Computed values

formula & symmetry & system & functional & remark & result \\
\hline
the gas-phase reaction CH2CCHNH2 → CH2CCH + NH2 & - & - & rev-vdW-DF2//PBE0-D3(BJ) & not checked against measurements & ΔH_rxn at 298 K 334.4 kJ mol⁻¹ \\
amorphous Ga2O3 & - & reaction Ga-O + NH3 → Ga-NH2 + H-O of one molecule with one Ga-O bond, at one 1.79 Å bond picked for a low transition state and for a low product, with the attacked Ga bonded to 4 O, and the leaving O to 2 Ga at an angle of 103° to the bond & rev-vdW-DF2 on r2SCAN+rVV10 geometries & barely checked against measurements; a learned potential made the glass; other bonds change too; probably about 0.2 eV too low, to judge by coupled cluster on molecules; the search is unsure in glasses with a metal; the attacked bond doesn't fully break & energy barrier relative to the most stable pre-reaction complex at the bond 0.91 eV \\
GaSb & F-43m & in compression along [111], other stresses relaxed & HSE06 on r2SCAN geometries & not checked against measurements; in r2SCAN an instability sets in before the peak & compressive σ_ideal (est. at r2SCAN ε_peak) 16.5 GPa \\
Si3H8_ads + Br_ads → SiH3SiH2SiH2_ads + HBr_ads on the Si termination of hexagonal MoSi2(10-11) & - & - & harmonic transition-state theory on optB88-vdW//rev-vdW-DF2 & the same calculation in rev-vdW-DF2 missed its lab check on barriers; the surface itself rearranges & log10 k_fwd (s⁻¹ per site, unit coverages) at 200 °C -6.4; log10 k_fwd (s⁻¹ per site, unit coverages) at 300 °C -3.1; log10 k_fwd (s⁻¹ per site, unit coverages) at 400 °C -0.8 \\
bare rutile SnO2(110) & - & ordered monolayer of the carboxylic acid C7H5F9O2 (R-COOH → RCOO* + H*, R = 1H,1H,2H,2H-perfluorohexyl, H* on a surface anion), 2.33 molecules per nm², 1 per cell & r2SCAN+rVV10 on rev-vdW-DF2 geometries & not checked against measurements; sensitive to the slab's thickness & ΔE_rxn per molecule (vs uncoated surface + gas, negative if favourable) -3.46 eV \\
Me-amd* + SiH2* formation from SiH2N(C(CH3)(NCH3))(CH3)* on (110)-oriented, Co/Si-terminated CoSi2 & - & Me-amd: N,N'-dimethylacetamidinate & r2SCAN+rVV10//rev-vdW-DF2 & not checked against measurements & ΔE_rxn (species adsorbed separately) -0.20 eV \\
aqueous cleavage of the Sn-O bond of Sn(OH)3-OGa(OH)2(H2O) (a cluster model of an oxide of In, Ga, Zn or Sn, such as IGZO or ITO) by oxalic acid & - & 3 further explicit waters, etchant at 1 mol/L, a path on which the metal first binds the new group & LC-ωPBE-D3(BJ)/SMD//B3LYP-D4 & this method missed its lab check; no saddle was found, so a constrained structure stands in for it; includes the metal's uptake of water; the metal may hold too few waters; forms with a further bridge, which can be much lower, were left out & G_rel of the 3rd TS (Sn-O bond-breaking step, T = 25 °C, zero at isolated reactants) -71.9 kJ mol⁻¹ \\
bare (-111) surface of monoclinic HfO2 & - & N atom (in C6H4N3; bonded to 2 N, and to Hf of the surface) of reacted benzotriazole (split into C6H4N3 (on Hf) and H (on O)), coverage 0.76 per nm² & HSE06 ΔSCF on r2SCAN+rVV10 geometries & its lab check passed, but had no case like this; other products may be lower & N 1s BE (vs. E_vac of the adsorbate-free surface, one-point calibration to experiment) 405.36 eV \\
reaction Rh(EtCp)(chd)* → Rh(cyclo[CH2CHCHCHCHCH])(EtCp)* + H* on Rh(211) precovered with 7.9 NH per nm² & - & 1.78 nm² cell, chd: 1,3-cyclohexadiene & harmonic transition-state theory on rev-vdW-DF2 & this method missed its lab check on clean surfaces' barriers; may be too fast, as any rise to the separated fragments isn't counted & log10 of the forward rate constant in s⁻¹ at 200 °C -3.2; log10 of the forward rate constant in s⁻¹ at 300 °C -0.5; log10 of the forward rate constant in s⁻¹ at 400 °C 1.5; log10 of the reactive sticking coefficient at 300 °C, neglecting site blocking by the layer -9.6 \\
wurtzite zinc monoxide & - & Ag–Li defect pair (AgZn–LiZn), in its lowest form at each charge & DD-r2SCAN & the pair may not be bound; not checked against measurements & V_rel (q = -2, EF = VBM) 3.7 Å³; relaxation volume for q = -2, EF at the CBM -1.3 Å³; slope of defect formation energy vs. (001) biaxial tensile strain, charge state -2, Fermi level at VBM -28 meV/%; lowest slope of formation energy vs. tensile strain among defect orientations, uniaxial stress along [100], charge -2, Fermi level at the valence band maximum -8 meV/%; max. dE_f/dε over orientations (uniaxial stress ∥ [100], tensile ε > 0, q = -2, EF = E_VBM) -6 meV/% \\
InGaZnO4 & P2/m & Li on Zn's site next to N on O's site, with its cations ordered, on the O site with 2 Ga + 2 Zn neighbours at a mean 2.03 Å, net spin 1 μB at charge +3 and 2 μB at charge +2, in a metastable form at charge +3 & HSE06 & it has rearranged away from the named sites; one charge is never the lowest (negative U); one charge would lose its carrier to a band & mass-weighted displacement ΔQ between charge states +3 and +2 3.27 amu^½ Å; largest atom displacement on changing charge state, +3/+2 0.29 Å \\
excess Sc atom dissolved in fluorosilicate glass (SiOF) at 7% F & - & charge +1, mean over cells & HSE06 on r2SCAN geometries & not checked against measurements; the glass is a bond-switching model; a lower path may be missing & energy barrier to migrate 10 Å from the most stable site 2.86 eV \\
TaF5 on TaSi2(10-12) with Si termination and an H precoverage of 13.8 per nm² & - & 1.53 nm² cell & optB88-vdW//rev-vdW-DF2 & the same calculation in rev-vdW-DF2 missed its lab check on clean surfaces & binding energy to the surface (negative if bound) -0.72 eV \\
amorphous In-Ga-Zn oxide (In:Ga:Zn = 1:3:6) & - & O atom (bonded to 1 In and 3 Zn; 3.11 Å from the defect) at an O vacancy holding one H (charge +1; as H on metal; the missing O was bonded to 4 Zn; nearest metals Zn at 1.8 Å, Zn at 2.1 Å, Zn at 2.7 Å, Zn at 2.8 Å and Ga at 3.5 Å) & LAK on r2SCAN geometries & such values missed their lab check; a learned potential made the glass; the sign means little, as η is near 1 & NQCC C_Q for ¹⁷O 1.45 MHz \\
indium monophosphide & F-43m, cubic & As_In at the P core of the 30° Shockley partial dislocation, Burgers vector 1/6⟨112⟩, line along ⟨110⟩, glide plane (111), core structure: glide set, with its core atoms paired along the line, one defect per 16.7 Å of line & r²SCAN & this method missed its lab check in Si & defect–dislocation interaction energy, attraction counted as positive, Fermi energy 0.49 eV above the valence band edge 0.72 eV; defect–dislocation interaction energy, attraction counted as positive, Fermi energy 0.99 eV above the valence band edge 0.87 eV \\
amorphous indium-zinc oxide (1:3 In:Zn) & - & O atom (neighbours Zn at 1.86 Å (which has 3 O), Zn at 1.95 Å (4 O), Zn at 2.02 Å (4 O), Zn at 2.12 Å (5 O); 2.69 Å from the defect) at an O vacancy (charge +2; the missing O was bonded to 1 In and 3 Zn; nearest metals Zn at 2.2 Å, Zn at 2.4 Å, Zn at 2.4 Å, In at 2.6 Å and Zn at 3.1 Å) & r2SCAN ΔSCF & not checked against measurements; a learned potential made the glass; without the cell's charged background, about 0.2 eV higher per unit of positive charge & O 1s binding energy relative to the average for oxygen in the defect-free film 0.12 eV \\